bare Ru(0001), C atom (in C3H9Si; bonded to 3 H and Si) of reacted SiHMe3 (split into C3H9Si (on Ru) and H (on Ru)), coverage 0.99 per nm² by r2SCAN on r2SCAN+rVV10 geometries (remark: other products may be lower) -> Bader charge of C (ground state) -0.66 e, Bader charge of C (with the core hole, counting its charge) -1.37 e, adsorbate's gain of Bader electrons with the core hole (which overstates the charge transfer) 0.56
dehydrated a-SiO$_{2}$ (strained, exposed Si sites, 1.4 free OH nm⁻²), C atom (bonded to O and 2 C; one of 2 alike) of intact adsorbed acetylacetone (enol), coverage 0.69 per nm² by r2SCAN on r2SCAN+rVV10 geometries (remark: one small patch, and a learned potential made the glass; the surface is metastable, as it has a lower form; at best metastable, as a reacted form is lower; less sure, as electrons probably drifted into a level that the hole pulls down) -> Bader charge of C (with the core hole, counting its charge) -0.39 e, adsorbate's gain of Bader electrons with the core hole (which overstates the charge transfer) 0.13
Si(100)-(2×1) with two Cl atoms per dimer, one at each end, C atom (in C2H4; bonded to 2 H and C, and to Si of the surface; one of 2 alike) of reacted C2H4 (inserted into a surface Si-Si bond), coverage 0.85 per nm² by r2SCAN on r2SCAN+rVV10 geometries (remark: other products may be lower) -> Bader charge of C (ground state) -0.61 e, Bader charge of C (with the core hole, counting its charge) -1.36 e, adsorbate's gain of Bader electrons with the core hole (which overstates the charge transfer) 0.41
bare, unpassivated (0001) surface of the α polymorph of Al$_{2}$O$_{3}$, C atom (bonded to 3 H and C; C-C 1.47 Å) of intact adsorbed acetylacetone (enol), coverage 0.73 per nm² by r2SCAN on r2SCAN+rVV10 geometries (remark: at best metastable, as a reacted form is lower) -> Bader charge of C (ground state) 0.03 e, Bader charge of C (with the core hole, counting its charge) -1.14 e, adsorbate's gain of Bader electrons with the core hole (which overstates the charge transfer) 0.12
hydroxylated monoclinic HfO2(-111), with 2.3 terminal OH and 2.3 bridging OH per nm², C atom (bonded to N and 3 C; one of 2 alike) of intact adsorbed SiH2(NHtBu)2, coverage 0.76 per nm² by r2SCAN on r2SCAN+rVV10 geometries -> Bader charge of C (ground state) 0.39 e, Bader charge of C (with the core hole, counting its charge) -0.69 e, adsorbate's gain of Bader electrons with the core hole (which overstates the charge transfer) 0.15
clean Ir(111), C atom (bonded to 3 H and C) of intact adsorbed EtCOOH, coverage 0.98 per nm² by r2SCAN on r2SCAN+rVV10 geometries -> Bader charge of C (ground state) 0.00 e
O-covered Mo(110) (0.50 ML, threefold sites, 2×1), C atom (bonded to 3 H and C; one of 4 alike) of intact adsorbed SiH3(NiPr2), coverage 0.89 per nm² by r2SCAN on r2SCAN+rVV10 geometries (remark: at best metastable, as a reacted form is lower; the hole is probably overscreened in this small cell) -> Bader charge of C (with the core hole, counting its charge) -1.10 e, adsorbate's gain of Bader electrons with the core hole (which overstates the charge transfer) 0.28
β-Si$_{3}$N$_{4}$ (0001) with surface densities of 6.0 nm⁻² for NH$_{2}$ and 6.0 nm⁻² for NH, C atom (in C12H30HfN3; bonded to 2 H, N and C; one of 6 alike) of the adsorbed product of the step N-H* + Hf(NEt2)4 → N-Hf(NEt2)3* + HNEt2, coverage 0.67 per nm² by r2SCAN on r2SCAN+rVV10 geometries (remark: the product may have lower forms) -> Bader charge of C (ground state) 0.41 e, Bader charge of C (with the core hole, counting its charge) -0.71 e, adsorbate's gain of Bader electrons with the core hole (which overstates the charge transfer) 0.10, range of the initial-state C 1s shifts over the like atoms (highest less lowest) 0.42 eV
4H-SiC (space group P63mc), Mg on Si's site next to interstitial H, 4H polytype, charge -1, on the Si site with 4 C at 1.88 to 1.89 Å, atom: C with 3 Si at 1.80 to 1.83 Å and 1 Mg at 2.00 Å, 2.0 Å from the defect by r2SCAN meta-GGA -> Bader charge of C (ground state) -2.77 e, change in the Bader charge of C (from the perfect crystal) -0.04 e